First-principles data

wurtzite GaN with Dy on 8.33% of the cation sites (stress-free, one quasi-random Ga44Dy4N48 cell, single domain) was studied in DFT-PBEsol (remark: not checked against measurements), where its piezoelectric constant e33 equals 1.04 C/m², its piezoelectric constant e31 equals -0.49 C/m², its piezoelectric constant e15 equals -0.29 C/m² and its piezoelectric constant e31,f of a clamped film equals -0.83 C/m².

Within DFT-r2SCAN, wurtzite GaN with 16.7% In on the cation sublattice ((0001) film at +1% biaxial strain, one quasi-random Ga40In8N48 cell, single domain) (remark: not checked against measurements) is found to have a piezoelectric constant e33 of 0.95 C/m², a piezoelectric constant e31 of -0.35 C/m², a piezoelectric constant e15 of -0.25 C/m² and a piezoelectric constant e31,f of a clamped film of -0.61 C/m².

columnar-ordered Mg-substituted wurtzite ZnO (Mg on 50% of cation sites, filled columns parallel to the c axis) (stress-free, Zn24Mg24O48 cell, single domain) was studied in r2SCAN+rVV10 (remark: not checked against measurements), where its piezoelectric constant e33 equals 1.51 C/m², its piezoelectric constant e31 equals -0.65 C/m², its piezoelectric constant e15 equals -0.47 C/m² and its piezoelectric constant e31,f of a clamped film equals -1.52 C/m².

wurtzite GaN with 6.25% B on the cation sublattice (stress-free, one quasi-random Ga45B3N48 cell, single domain) was studied in DFT-PBEsol (remark: not checked against measurements), where its piezoelectric constant e33 equals 0.68 C/m², its piezoelectric constant e31 equals -0.40 C/m², its piezoelectric constant e15 equals -0.26 C/m² and its piezoelectric constant e31,f of a clamped film equals -0.57 C/m².

Within r2SCAN+rVV10, polar orthorhombic (Pca21) HfO₂ with Ca on 6.25% of the cation sites and Mo on 6.25% of the cation sites (stress-free, one quasi-random Hf28Ca2Mo2O64 cell, single domain, axis 1 the long one and 3 along the polarization as counted from fluorite) (remark: not checked against measurements) is found to have a piezoelectric constant e33 of -1.57 C/m², a piezoelectric constant e31 of -2.17 C/m², a piezoelectric constant e32 of -1.67 C/m², a piezoelectric constant e15 of -0.28 C/m² and a piezoelectric constant e24 of 0.72 C/m².

polar orthorhombic (Pca21) HfO2 with Gd on 12.5% of the cation sites and Nb on 12.5% of the cation sites (stress-free, one quasi-random Hf24Gd4Nb4O64 cell, single domain, axis 1 the long one and 3 along the polarization as counted from fluorite) was studied in DFT-r2SCAN (remark: not checked against measurements), where its piezoelectric constant e33 equals -1.80 C/m², its piezoelectric constant e31 equals -2.70 C/m², its piezoelectric constant e32 equals -1.91 C/m², its piezoelectric constant e15 equals -0.42 C/m² and its piezoelectric constant e24 equals 0.78 C/m².

Within DFT-r2SCAN, polar orthorhombic (Pca21) ZrO2 with Sr on 6.25% of the cation sites and compensating vacancies on 3.12% of the O sites ((001) film at 0% biaxial strain, one quasi-random Zr30Sr2O62 cell, single domain, axis 1 the long one and 3 along the polarization as counted from fluorite) (remark: not checked against measurements) is found to have a piezoelectric constant e33 of -1.38 C/m², a piezoelectric constant e31 of -1.45 C/m², a piezoelectric constant e32 of -2.10 C/m², a piezoelectric constant e15 of -0.41 C/m² and a piezoelectric constant e24 of 0.56 C/m².

Within DFT (LDA), polar orthorhombic (Pca21) HfO2 with Y on 6.25% of the cation sites and compensating vacancies on 1.56% of the O sites ((001) film at +1% biaxial strain, one quasi-random Hf30Y2O63 cell, single domain, axis 1 the long one and 3 along the polarization as counted from fluorite) (remark: not checked against measurements) is found to have a piezoelectric constant e33 of -1.64 C/m², a piezoelectric constant e31 of -1.43 C/m², a piezoelectric constant e32 of -1.35 C/m², a piezoelectric constant e15 of -0.23 C/m² and a piezoelectric constant e24 of 0.61 C/m².